First-principles data

## near-interfacial V_O in an amorphous Al2O3/SiO2 bilayer, both layers amorphous, in the amorphous Al2O3, 5.2 Å away from interface 1
HSE06 hybrid DFT results
remark: one site in one model; a metastable level; includes a wider rearrangement of the stack; the carrier is trapped on other atoms nearby; this method missed its lab check
thermodynamic transition level ε(+1/0) relative to the valence band maximum of amorphous Al2O3: 4.12 eV